Calculated properties

| Crystal | Method | Nearest-neighbor Rh-Rh distance (shortest) [Å] |
|---|---|---|
| Σ77 (645)[11-2] symmetric tilt grain boundary in fcc Rh | r²SCAN | 2.45 |